Simulation summary

When MgAl2ZrO6 (space group Imm2) is calculated with PBEsol, the mass per unit volume is 4.638 g cm⁻³, the mean NN distance is 1.909 angstrom, the cell parameter a is 5.133 angstrom, the b is 7.446 angstrom, the unit cell dimension c is 4.974 angstrom and the average nearest-neighbor distance at the 5-coordinate Mg site is 2.123 angstrom.

We ran PBE on NiHfO3 (space group No. 148) and found that its mass per unit volume is 8.273 g cm⁻³, its mean NN distance is 2.047 angstrom, its cell parameter a is 5.331 angstrom, its unit cell dimension c is 13.96 angstrom and its average nearest-neighbor distance at the 6-coordinate Hf site is 2.104 angstrom.

When TaGe (space group No. 194) is calculated with PBEsol, the mass per unit volume is 9.809 g cm⁻³, the mean NN distance is 2.529 angstrom, the cell parameter a is 4.428 angstrom, the unit cell dimension c is 5.057 angstrom and the average nearest-neighbor distance at the 4-coordinate Ta site is 2.542 angstrom.

We ran PBE on YGa5N6 (space group No. 12) and found that its mass per unit volume is 6.711 g cm⁻³, its mean NN distance is 2.077 angstrom, its cell parameter a is 13.44 angstrom, its b is 3.150 angstrom, its unit cell dimension c is 6.276 angstrom and its β angle of the conventional unit cell is 103.7 °.

We ran PBEsol on MgCrO4 (space group No. 141) and found that its mass per unit volume is 3.470 g cm⁻³, its mean NN distance is 1.718 angstrom, its cell parameter a is 6.641 angstrom, its unit cell dimension c is 6.088 angstrom and its average nearest-neighbor distance at the 8-coordinate Mg site is 2.255 angstrom.

When Fe3CoB2 (space group No. 42) is calculated with PBEsol, the mass per unit volume is 8.025 g cm⁻³, the mean NN distance is 2.109 angstrom, the cell parameter a is 4.151 angstrom, the b is 6.997 angstrom, the unit cell dimension c is 7.070 angstrom and the average nearest-neighbor distance at the 15-coordinate Co site is 2.446 angstrom.

Experiment gives SnO2 (tetragonal, P42/mnm) a density of 7 g/cm³. We ran r2SCAN on SnO2 (space group No. 180) and found that its mass per unit volume is 3.670 g cm⁻³, its mean NN distance is 1.925 angstrom, its cell parameter a is 5.989 angstrom, its unit cell dimension c is 6.585 angstrom and its average nearest-neighbor distance at the 4-coordinate Sn site is 1.925 angstrom.

When WTaCo6 (space group P-6m2) is calculated with PBE, the mass per unit volume is 12.70 g cm⁻³, the mean NN distance is 2.488 angstrom, the cell parameter a is 5.130 angstrom, the unit cell dimension c is 4.121 angstrom and the average nearest-neighbor distance at the 12-coordinate Ta site is 2.573 angstrom.